Compound  Symmetry  System  Functional  Remark  Result
w-Al<sub>0.67</sub>Sc<sub>0.33</sub>N with Be at 12.5% of the metal sites and charge-balancing vacancies at 4.17% of the N sites  -  stress-free, Al<sub>26</sub>Sc<sub>16</sub>Be<sub>6</sub>N<sub>46</sub> SQS supercell, one configuration  DFT-HSE06  this method missed its lab check  computed band gap (counting any defect levels) 2.6 eV
Ga<sub>2</sub>S<sub>3</sub> analogue of monolayer α-In<sub>2</sub>Se<sub>3</sub>  -  under +1% biaxial strain, relaxed from a polar initial structure, fourfold-coordinated metal at the bottom and sixfold-coordinated metal on top  DFT-PBEsol  not checked against measurements  computed band gap 1.7 eV
wurtzite-type GaN with magnesium substituted on 12.5% and zirconium on 12.5% of the cation sites  -  stress-free, Ga<sub>36</sub>Mg<sub>6</sub>Zr<sub>6</sub>N<sub>48</sub> SQS supercell, one configuration  DFT-HSE06  this method missed its lab check  computed band gap (counting any defect levels) 2.9 eV
(Sr, Zr) co-doped layered hexagonal GaN with 8.33% Sr and 8.33% Zr on the cation sites, layers held flat  -  stress-free, Ga<sub>40</sub>Sr<sub>4</sub>Zr<sub>4</sub>N<sub>48</sub> SQS supercell, one configuration  HSE06 on r²SCAN+rVV10 geometries  this method missed its lab check  computed band gap (counting any defect levels) 2.2 eV
anatase TiO<sub>2</sub>/GeO<sub>2</sub> (001) superlattice  -  2/2 cation-plane stacking, zero stress, P21/m symmetry  DD-PBE0 on r²SCAN+rVV10 geometries  not checked against measurements  computed band gap 3.9 eV
wurtzite-structure AlN with 8.33% of its cation sites occupied by Er  -  stress-free, Al<sub>44</sub>Er<sub>4</sub>N<sub>48</sub> SQS supercell, one configuration  DFT-PBEsol  the same calculation in HSE06 missed its lab check; 4f levels left out  computed band gap (counting any defect levels) 3.6 eV
wurtzite Zn<sub>0.67</sub>Mg<sub>0.33</sub>O doped with Sn (2.08% of cation sites), charge-compensated by cation vacancies (2.08% of cation sites)  -  σ = 0, Zn<sub>30</sub>Mg<sub>16</sub>SnO<sub>48</sub> SQS (one configuration), lowest path found for P reversal of 48 f.u., no constraint on the path  HSE06 on r²SCAN+rVV10 geometries  -  computed band gap (at the transition state) 3.4 eV
monoclinic (P21/c) ZrO2 with Lu on 6.25% of the cation sites and compensating vacancies on 1.56% of the O sites  -  clamped to the polar phase's (111) plane at +2% biaxial strain, in its own lowest orientation, one quasi-random Zr30Lu2O63 cell  DFT-r2SCAN  not checked against measurements  computed band gap (counting any defect levels) 4.0 eV
yttrium- and gadolinium-doped Pca2_1 HfO<sub>2</sub> with the two dopants on 6.25% and 6.25% of the cation sites respectively and 3.12% of the O sites vacant for charge compensation  -  stress-free, Hf<sub>28</sub>Y<sub>2</sub>Gd<sub>2</sub>O<sub>62</sub> SQS supercell, one configuration  DFT-r2SCAN  not checked against measurements; 4f levels left out  computed band gap (counting any defect levels) 4.3 eV
B3-type AlN with Y at 25% cation-site occupancy  -  stress-free, Al<sub>36</sub>Y<sub>12</sub>N<sub>48</sub> SQS supercell, one configuration  DFT-r2SCAN  the same calculation in HSE06 missed its lab check  computed band gap (counting any defect levels) 3.2 eV
monoclinic (P21/c) ZrO2 with Ti on 18.8% of the cation sites  -  stress-free, one quasi-random Zr26Ti6O64 cell  HSE06 on r²SCAN+rVV10 geometries  not checked against measurements  computed band gap (counting any defect levels) 4.6 eV
wurtzite AlN with Zn on 25% of the cation sites and Zr on 25% of the cation sites  -  stress-free, one quasi-random Al24Zn12Zr12N48 cell  HSE06 on r²SCAN+rVV10 geometries  this method missed its lab check  computed band gap (counting any defect levels) 2.8 eV
Ce-substituted Pbca HfO<sub>2</sub> (antipolar orthorhombic), Ce/(all cations) = 6.25%  -  film constrained in plane to the (001) net of the polar phase, biaxially strained by -2%, own lowest-energy orientation, alloy modeled by one Hf<sub>30</sub>Ce<sub>2</sub>O<sub>64</sub> SQS  DFT-r2SCAN  not checked against measurements  computed band gap (counting any defect levels) 2.5 eV
layer-doped t-HfO<sub>2</sub> (P42/nmc, Zr cation fraction 50%, adjacent cation planes parallel to the polar phase's bc plane filled in succession)  -  no external stress, supercell composition Hf<sub>16</sub>Zr<sub>16</sub>O<sub>64</sub>  HSE06 on r²SCAN+rVV10 geometries  -  computed band gap (counting any defect levels) 5.9 eV
Mg/Ti co-doped rocksalt GaN with 12.5% Mg and 12.5% Ti on the cation sites  -  stress-free, Ga<sub>36</sub>Mg<sub>6</sub>Ti<sub>6</sub>N<sub>48</sub> SQS supercell, one configuration  r²SCAN+rVV10  the same calculation in HSE06 missed its lab check  computed band gap (counting any defect levels) 1.9 eV
α-PbO2-type TiO2 with 2 La for Ti and 2 Cl for O in 8 formula units  -  lowest arrangement found, stress-free, space group P21  HSE06 on r²SCAN+rVV10 geometries  not checked against measurements; the α-PbO2-type cell is partly reconstructed; the α-PbO2-type cell's phonons weren't tested  computed band gap 4.5 eV
tetragonal (P42/nmc) Hf0.5Zr0.5O2 with Si on 6.25% of the cation sites  -  stress-free, one quasi-random Hf15Zr15Si2O64 cell  r²SCAN+rVV10  not checked against measurements; the tetragonal cell is distorted, and is tetragonal only on average  computed band gap (counting any defect levels) 4.7 eV
polar orthorhombic (Pca21) Hf0.5Zr0.5O2 with S on 3.12% of the anion sites  -  cell relaxed to zero stress, single Hf<sub>16</sub>Zr<sub>16</sub>O<sub>62</sub>S<sub>2</sub> SQS, all units switched together through Pbcm, oxygen penetrating the cation planes  HSE06 on r²SCAN+rVV10 geometries  -  computed band gap (at the transition state) 4.0 eV
polar orthorhombic (Pca21) HfO2 with Be on 3.12% of the cation sites and compensating vacancies on 1.56% of the O sites  -  (001) film at 0% biaxial strain, one quasi-random Hf31BeO63 cell  HSE06 on r²SCAN+rVV10 geometries  not checked against measurements  computed band gap (counting any defect levels) 5.4 eV
polar orthorhombic (Pca21) Hf<sub>0.5</sub>Zr<sub>0.5</sub>O<sub>2</sub> with Ge on 6.25% of the cation sites  -  unstressed, a single quasi-random Hf<sub>15</sub>Zr<sub>15</sub>Ge<sub>2</sub>O<sub>64</sub> supercell, uniform P reversal in which polar and spacer layers trade places  HSE06 on r²SCAN+rVV10 geometries  another path to the same state is lower  computed band gap (at the transition state) 5.8 eV
AlBr3  P21/c  -  RPBE//rev-vdW-DF2  on a k-mesh that can miss the band edges  computed band gap 4.1 eV
Si-doped polar orthorhombic (Pca2_1) HfO<sub>2</sub> with Si on 6.25% of cation sites, the dopants filling adjacent cation planes normal to the polar phase's c axis in turn  -  no external stress, supercell composition Hf<sub>30</sub>Si<sub>2</sub>O<sub>64</sub>  DFT-PBEsol  not checked against measurements  computed band gap (counting any defect levels) 4.3 eV
Ge-substituted ZrO<sub>2</sub> (monoclinic, P21/c) with a Ge cation fraction of 6.25%  -  film constrained in plane to the (111) net of the polar phase, biaxially strained by +2%, own lowest-energy orientation, alloy modeled by one Zr<sub>30</sub>Ge<sub>2</sub>O<sub>64</sub> SQS  DFT (LDA)  not checked against measurements  computed band gap (counting any defect levels) 3.5 eV
P21/c Hf<sub>0.5</sub>Zr<sub>0.5</sub>O<sub>2</sub> co-doped with 6.25% La and 3.12% Ge on the cation sublattice, charge-compensated by vacancies on 1.56% of O sites  -  stress-free, Zr<sub>15</sub>Hf<sub>14</sub>La<sub>2</sub>GeO<sub>63</sub> SQS supercell, one configuration  HSE06 on r²SCAN+rVV10 geometries  not checked against measurements  computed band gap (counting any defect levels) 5.0 eV
the 180° domain wall on (100) in polar orthorhombic (Pca21) HfO2  -  with the tetragonal pattern kept and the polar layers in register  r²SCAN+rVV10  not checked against measurements  computed band gap (of a single domain, on the supercell's k-mesh) 5.0 eV; computed band gap (with the walls, on the supercell's k-mesh) 4.8 eV; valence band edge relative to a single domain's 0.06 eV; conduction band edge relative to a single domain's -0.10 eV
w-GaN:(Be,O) with Be substituting 8.33% of cations and O substituting 8.33% of anions  -  stress-free, Ga<sub>44</sub>Be<sub>4</sub>N<sub>44</sub>O<sub>4</sub> SQS supercell, one configuration  DFT-HSE06  this method missed its lab check  computed band gap (counting any defect levels) 3.4 eV
Yb-doped monoclinic Hf<sub>0.5</sub>Zr<sub>0.5</sub>O<sub>2</sub> (P21/c) with Yb on 18.8% of cation sites and charge-compensating vacancies on 4.69% of O sites  -  stress-free, Hf<sub>13</sub>Zr<sub>13</sub>Yb<sub>6</sub>O<sub>61</sub> SQS supercell, one configuration  HSE06 on r²SCAN+rVV10 geometries  not checked against measurements; the monoclinic phase is strongly distorted; 4f levels left out  computed band gap (counting any defect levels) 5.2 eV
perovskite phase of BaTiO<sub>3</sub>  -  (110) film, +2% epitaxial strain, Cm phase  G0W0@PBEsol on r²SCAN+rVV10 geometries  not checked against measurements  computed band gap 4.5 eV
wurtzite-type GaN with lithium substituted on 12.5% and hafnium on 25% of the cation sites  -  stress-free, Ga<sub>30</sub>Hf<sub>12</sub>Li<sub>6</sub>N<sub>48</sub> SQS supercell, one configuration  DFT-PBEsol  the same calculation in HSE06 missed its lab check  computed band gap (counting any defect levels) 1.6 eV
Hf<sub>0.5</sub>Zr<sub>0.5</sub>O<sub>2</sub>, tetragonal, S.G. P42/nmc, 6.25% of cation sites occupied by C  -  stress-free, Hf<sub>15</sub>Zr<sub>15</sub>C<sub>2</sub>O<sub>64</sub> SQS supercell, one configuration  HSE06 on r²SCAN+rVV10 geometries  not checked against measurements; the tetragonal cell is distorted, and is tetragonal only on average  computed band gap (counting any defect levels) 5.6 eV
(Mg, Ta) co-doped layered hexagonal AlN with 16.7% Mg and 8.33% Ta on the cation sites, layers held flat  -  pinned to the wurtzite polymorph's (0001) surface mesh, biaxial in-plane strain of -3%, cation disorder from a single Al<sub>36</sub>Mg<sub>8</sub>Ta<sub>4</sub>N<sub>48</sub> SQS  DFT (LDA)  the same calculation in HSE06 missed its lab check  computed band gap (counting any defect levels) 0.5 eV
antipolar Pbca phase of ZrO<sub>2</sub> with 6.25% of the cations replaced by Y, another 3.12% by Ge and 1.56% of the O atoms removed for charge compensation  -  stress-free, Zr<sub>29</sub>Y<sub>2</sub>GeO<sub>63</sub> SQS supercell, one configuration  DFT-PBEsol  not checked against measurements  computed band gap (counting any defect levels) 3.6 eV